Computed values

* gaseous W(tBu)Cl5, name: (tert-butyl)pentachlorotungsten: G0W0@ωB97X-D3(BJ)//ωB97X-D3(BJ) (remark: not checked against measurements) E_B of occupied level 25 (numbered from the HOMO, degenerate levels grouped) 25.9 eV
* baddeleyite-type HfO2, oxygen-tungsten pair (O_i–W_Hf), charge +1, spin 1/2, about C1 symmetry, nucleus: O with 2 O at 2.03 to 2.25 Å and 3 Hf at 2.11 to 2.36 Å, part of the defect and with the most spin: DFT-HSE06 (remark: this charge is never the stable one) ¹⁷O isotropic hyperfine coupling constant -59.3 MHz, electron–nuclear dipolar coupling constant T for ¹⁷O (A∥ = A_iso + 2T) -94.9 MHz, electric quadrupole interaction constant eQV_zz/h of O-17 -8.39 MHz, η_EFG 0.23, Voronoi atomic spin population ρ 0.582 electrons, local s-channel spin population (PAW-sphere projection) 0.011 electrons
* a-GaZnO (Ga:Zn = 5:1), O atom (bonded to 3 Ga; to 3 Ga and 1 Zn without the defect; 3.72 Å from the defect) at interstitial H (charge -1; as H on metal; nearest metals Ga at 1.5 Å, Zn at 2.0 Å, Ga at 3.0 Å, Ga at 3.3 Å and Ga at 3.3 Å): LAK on r2SCAN geometries (remark: such values missed their lab check; a learned potential made the glass; usually not the lowest form at this charge; includes a lasting rearrangement of the glass; the sign means little, as η is near 1) C_Q(¹⁷O) -4.33 MHz
* a-InGaO (In:Ga = 1:5), Ga atom (with a share of the trapped electrons; neighbours O at 1.91, 1.92 and 1.96 Å; nearest metal Ga at 2.48 Å; 1.51 Å from the defect) at an O vacancy (charge 0; the missing O was bonded to 3 Ga; nearest metals Ga at 1.5 Å, Ga at 1.5 Å, Ga at 3.4 Å, Ga at 3.7 Å and Ga at 3.7 Å): LAK ΔSCF on r2SCAN geometries (remark: not checked against measurements; a learned potential made the glass; includes a lasting rearrangement of the glass) Ga 2p core-level binding energy shift relative to the Ga average in the defect-free film -0.47 eV
* abstraction reaction WOF4 + SiH3 → WOF3 + SiH3F in the gas phase: transition-state theory with Eckart tunneling on PBE0-D3(BJ)//ωB97X-D3(BJ) (remark: not checked against measurements; a lower saddle may exist; strong spin-orbit coupling is left out) common logarithm of the high-pressure limiting rate coefficient in cm³ molecule⁻¹ s⁻¹ at 100 °C -16.2, common logarithm of the high-pressure limiting rate coefficient in cm³ molecule⁻¹ s⁻¹ at 200 °C -15.6, common logarithm of the high-pressure limiting rate coefficient in cm³ molecule⁻¹ s⁻¹ at 300 °C -15.1, common logarithm of the high-pressure limiting rate coefficient in cm³ molecule⁻¹ s⁻¹ at 400 °C -14.8
* 3C-GaP, zirconium on the gallium site (Zr_Ga), charge -1, spin 1, about Td symmetry, nucleus: Ga with 4 P at 2.35 to 2.36 Å, 7.72 Å from the atom with the most spin, mean of 12 alike: PBEsol on HSE06 geometries (remark: a mean over unlike nuclei or directions; the isotropic part lacks core polarization) ⁶⁹Ga isotropic hyperfine coupling 5.28 MHz, b(⁶⁹Ga) (axial hf term, A∥ = a + 2b) 0.18 MHz
* second transition state in the aqueous cleavage of the Ge-Ge bond of GeH3-GeH3 (a cluster model of germanium) by water (helped by NH3), 3 further explicit waters, etchant at 1 mol/L, direct path with no adduct; at this point: H transfer: B3LYP-D4/C-PCM Ge(central)–Ge(leaving) bond length 4.215 Å, modulus of the imaginary frequency ω_i 1342 cm^-1
* monolayer of MoS2 with S replaced by Cl at 2.9 per nm², recoil ejection of MoCl from the surface, outward-normal kick to the whole MoCl group incl. shared ligands, 4 Mo-S, 1 Mo-Cl and 2 Cl-Mo bonds to the surface, Mo 1.90 Å below the highest atom, 1.40 nm² cell, 0 K: r2SCAN molecular dynamics (remark: not checked against measurements) estimated outward kinetic energy of the ejected MoClS after a recoil of 14.76 eV 0.69 eV, estimated outward kinetic energy of the ejected MoCl after a recoil of 16.04 eV 2.44 eV
* zinc-blende ZnS (F-43m), Ag on Zn's site, in its lowest form at each charge: DD-r2SCAN (remark: not checked against measurements) relaxation volume in charge state 0 6.4 Å^3, (dE_f/dε_∥)_min over orientations, (001) biaxial strain, tension positive, q = 0 -82 meV/%, largest (most positive or least negative) strain derivative of the formation energy among defect orientations, (001) biaxial tension, q = 0 3 meV/%, strain derivative of the defect formation energy for uniaxial stress along [110] (tensile strain positive), charge state 0, minimum over defect orientations -42 meV/%, rate of change of the formation energy with uniaxial-stress tensile strain along [110], q = 0, highest value over orientations 1 meV/%
* Al on Ga's site with added H near the interface of amorphous Al2O3 on β-Ga2O3(-201), 7.0 Å into the β-Ga2O3 from interface 1: HISS (remark: one site in one model; shallow levels aren't counted; its depth differs with its charge) stable charge across the gap of β-Ga2O3 1 e
* dissociation of Ta(CH3)(NH3)Cl2* into Ta(CH3)(NH2)Cl2* and H* on N-terminated ε-TaN(10-11): harmonic transition-state theory on optB88-vdW//rev-vdW-DF2 (remark: the same calculation in rev-vdW-DF2 missed its lab check on barriers) log10 of the rate constant of the forward reaction in s⁻¹ at 200 °C 4.7, log10 of the rate constant of the forward reaction in s⁻¹ at 300 °C 6.2, log10 of the rate constant of the forward reaction in s⁻¹ at 400 °C 7.2
* Al2Pt (Fm-3m), vacancy-assisted potassium migration, on the Al sublattice, in a pair with one Al vacancy: DFT-r2SCAN potassium Bader net charge in the minimum-energy state 0.71 e, K magnetic moment in the lowest-energy configuration 0 Bohr magnetons, defect relaxation volume in the ground state 8.2 Å^3, shortest K-Pt distance in the lowest-energy state 2.91 Å, shortest K-Al distance in the lowest-energy state 3.25 Å
* amorphous InGaZnO4 with 6.9 OH per nm², band of the bend of OH bonded to Ga and In (the 3rd highest in wavenumber of 3 such; 2 modes per cell) at the reacting site before the step O-H* + AlMe3 → O-AlMe2* + CH4, 1.2 nm² cell: r2SCAN+rVV10 (remark: not checked against measurements; one small patch, and a learned potential made the glass) I_IR per cell (E ⊥ surface) 9.9 km/mol
* a bilayer of WSSe (Se-W-S from the bottom) on WSSe (S-W-Se from the bottom) in AbA BcB stacking, under a vertical pressure of 1 GPa, sites lettered from the bottom, anions in capitals: DFT (LDA) (remark: not checked against measurements) E_VBM − E_vac (top side) -5.860 eV, E_C − E_vac,top -4.503 eV
* In2O3 in the amorphous state, O atom (bonded to 4 In; 3.35 Å from the defect) at an O vacancy holding two H (charge 0; as two H on metals; the missing O was bonded to 4 In; nearest metals In at 2.1 Å, In at 2.2 Å, In at 2.4 Å, In at 2.9 Å and In at 3.9 Å): LAK on r2SCAN geometries (remark: such values missed their lab check; a learned potential made the glass; the sign means little, as η is near 1) C_Q(¹⁷O) 2.09 MHz
* gas-phase ion-pair formation e⁻ + ScPhCl2 → ScCl2⁺ + Ph⁻ + e⁻: r2SCAN-D4//ωB97X-D3(BJ) (remark: not checked against measurements) thermodynamic threshold (T = 0 K) 9.47 eV
* a shorted capacitor of polar (Pca21) HfO2 (001) between Mo(110) electrodes, 8 cation planes thick, bcc Mo strained to fit the film, abrupt single-domain model, polarization counted from cubic fluorite, with 1 O added for each outermost cation at its top interface, polarized toward the top interface, planes counted from the interface that the polarization points away from: r2SCAN+rVV10 (remark: not checked against measurements) DOS at the Fermi level in cation layer 1 0.099 per eV per cation, DOS at the Fermi level in cation layer 2 0.0046 per eV per cation, DOS at the Fermi level in cation layer 3 0.00028 per eV per cation, DOS at the Fermi level in cation layer 4 2e-05 per eV per cation, DOS at the Fermi level in cation layer 5 1.5e-05 per eV per cation, DOS at the Fermi level in cation layer 6 0.00023 per eV per cation
* α-quartz SiO2(0001) with 9.7 geminal silanols per nm², after 6.3 exchanges per nm² of OH for F, one impact of a neutral 25 eV Ar atom, incident along the normal, aimed at a point 0.1 Å from the highest Si atom, on a line that passes 1.10 Å from F 0.1 Å above the top and 1.50 Å from O 0.4 Å below the top, slab at 0 K, depths below the host's highest atom, negative above it: r2SCAN molecular dynamics (remark: one trajectory, not a mean) distance between the projectile and the closest atom at time 81.1 fs 2.20 Å, distance between the projectile and the closest atom at time 108.1 fs 2.73 Å, distance between the projectile and the closest atom at time 135 fs 2.99 Å, distance between the projectile and the closest atom at time 160.3 fs 3.22 Å, distance between the projectile and the closest atom at time 186.3 fs 3.39 Å
* ZrHfO4 (Pc), hydrogen-tantalum pair (H_i–Ta_Hf), polar orthorhombic phase, Hf and Zr in alternate (001) planes, charge +1, spin 1/2, about C1 symmetry, nucleus: Zr with 7 O at 2.04 to 2.25 Å, 3.46 Å from the atom with the most spin: r2SCAN on HSE06 geometries (remark: not checked against measurements; this charge is never the stable one; the sign means little, as η is near 1) C_Q(⁹¹Zr) -18.8 MHz
* fluorinated anatase TiO2(101), with 10.3 F per nm², reaction Ti(HCOO)4* → Ti vacancy + Ti(HCOO)4(g) at a top Ti atom (originally bonded to 4 O and 2 F), 1.16 nm² cell: r2SCAN+rVV10 (remark: not checked against measurements) energy cost of releasing the etch product from the surface into the gas phase 3.52 eV
* excess Rh atom in non-crystalline In2O3, q = -1, midgap Fermi level, mean over the most stable site in each supercell: PBEsol on r2SCAN geometries (remark: not checked against measurements; a learned potential made the glass; charge or spin leaves the guest in some cells) dissolution energy relative to bulk Rh 1.29 eV, solution energy relative to a free Rh atom -5.38 eV
* aqueous conversion of H3PO4 and TiF3(NH2) into NH3 and TiF3(OP(O)(OH)2), undissociated solutes at 1 mol L⁻¹ in pure water, no explicit solvent molecules: LC-ωPBE-D3(BJ)/SMD//B3LYP-D4 (remark: checked against only a few measurements) ΔG at 25 °C -46.3 kJ mol⁻¹
* substitutional fluorine impurity (F_O) in an amorphous oxide of Ga and Zn in the atomic ratio 1:1, average of 3 substituted O sites with 1 Ga and 3 Zn neighbors: DFT-HSE06 (remark: a learned potential made the glass; not checked against measurements) incorporation energy of ½F2 into the O vacancy (initial charge 0, final charge +1, Fermi energy at the CBM, negative if exothermic) -4.09 eV, incorporation energy of ½F2 into the O vacancy (initial charge +2, final charge +1, Fermi energy at the CBM, negative if exothermic) -5.14 eV
* a-In-Hf-O (In:Hf = 5:1) containing an H_i defect, realization no. 4 of the 155-atom cell, electron chemical potential at the CBM, atomic reference ½H2: HISS (remark: a learned potential made the glass; not checked against measurements) E_f at the most stable site (q = +1) -0.96 eV, lowest formation energy over sites at charge -1, considering only hydride configurations at -1 0.27 eV
* amorphous phase of In-Ga-Zn-O with 2:1:1 cation stoichiometry, In atom (bonded to 6 O; 3.15 Å from the defect) at interstitial H (charge -1; as H on metal; nearest metals In at 1.8 Å, In at 1.9 Å, Zn at 2.7 Å, Zn at 3.0 Å and In at 3.2 Å): HSE06 on r2SCAN geometries (remark: such values missed their lab check, which had only other elements; a learned potential made the glass; usually not the lowest form at this charge) ¹¹⁵In NMR quadrupolar coupling parameter C_Q -175 MHz
* a-GaZnO (Ga:Zn = 1:5), Zn atom (bonded to 4 O at 1.96 to 2.01 Å), defect-free quenched configuration #3: HSE06 on r2SCAN geometries (remark: such values missed their lab check; a learned potential made the glass; the sign means little, as η is near 1) QCC C_Q for Zn-67 7.9 MHz
* cubic SrTiO3 (Pm-3m) with Nb on 6.25% of the Ti sites (1.0×10²¹ cm⁻³), periodic array of neutral dopants, at the undoped r2SCAN lattice: DFT-r2SCAN (remark: not checked against measurements; forms that distort the whole host were lower) difference in Fermi level depth in the conduction band (with SOC minus without, undoped host, rigid bands, equal electron count) 0.010 eV
* hydroxylated α-Al2O3(0001) (15.3 bridging OH/nm²), band of the symmetric Si-C stretch of CH3 bonded to Si (one mode per cell) at the reacting site before the step O-SiMe3* + TiCl4 → O-TiCl3* + SiMe3Cl (earlier: SiMe3(NMe2) binds at O-H and loses NMe2 as HNMe2), 1.4 nm² supercell: r2SCAN+rVV10 (remark: not checked against measurements) I_IR per cell (E ⊥ surface) 11 km/mol
* 4H-SiC, vacancy-nitrogen pair (v_Si–N_C), at the h site of C and the k site of Si, spin moment 1 μB in charge state -2 and 0 μB in charge state -3: DD-r2SCAN (2−/3−) triple acceptor level above the valence band 2.87 eV, (2−/3−) triple acceptor level below the conduction band 0.63 eV
* p(2×2) asymmetric-dimer model of clean Si(100), one impact of a neutral 25 eV Cl atom, normal incidence, aimed 0.1 Å from the topmost Si atom, impact parameters 0.10 Å to top-layer Si and 1.82 Å to Si lying 1.4 Å below the top, slab temperature 0 K: DFT-r2SCAN (remark: not checked against measurements; the slab is thin for this impact; not converged with the k-mesh; one trajectory, not a mean) permanent energy change from the Cl impact (relaxed slab with the Cl and any ejected species at rest, vs. untouched slab and free projectile) 4.72 eV
* SiH3Cl adsorbed on the N(CH3)2-precovered Si-terminated NbSi2(10-12) surface (3.9 N(CH3)2/nm²), 1.53 nm² surface supercell: rev-vdW-DF2 (remark: an adsorbed state may be short-lived) q_Bader(ads) -0.01 e, Δφ on adsorption 0.23 eV, highest-frequency harmonic mode of the adsorbate 2198 cm^-1
* RuCp2 adsorbed on hydroxylated monoclinic ZrO2(-111), with 2.3 terminal OH, 2.3 bridging OH and 2.3 H2O per nm², undissociated, 0.75 molecules/nm²: r2SCAN+rVV10 deformation energy of the surface 0.30 eV, molecular deformation energy on adsorption 0.03 eV, ΔE_int of the deformed adsorbate and slab -1.14 eV, change in nonlocal dispersion energy on adsorption -0.54 eV